First-principles data

LDA run on trigonal Se in P3_221, biaxially strained by -3.6% in the (0001) plane, cell otherwise fixed finished: energy relative to the unstrained cell = 18.07 meV/atom, mean in-plane stress, positive in tension = -3.425 GPa
LDA run on ordered GaP0.5As0.5 in P-4m2, fixed In2PAs cell (remark: doubtful) finished: elastic constant C44 = 38.40 GPa, Poisson's ratio (Hill average) = 0.051, longitudinal speed of sound in a polycrystal = 4.273 km/s, transverse speed of sound in a polycrystal = 2.938 km/s, elastic Debye temperature = 321.9 K
PBEsol run on Sc2InGaO6 in R3, uniaxial strain ∥ [11-20]: +1.2% finished: energy relative to the unstrained cell = 1.032 meV/atom, uniaxial stress, positive in tension = 2.595 GPa
PBE run on Sr2TiCrO6 in P4/mmm, (001) biaxial strain, ε = -0.75% finished: strain normal to the (001) plane = 0.557 %